Calculated properties

Co2GaGe (Fm-3m, #225), +3% biaxial strain in the (001) plane; rev-vdW-DF2; net spin moment 0.3 μB/atom
CaReBr5Cl (P1, #1), on the lattice of CaMnBr5Cl; rVV10; net spin moment 0.4 μB/atom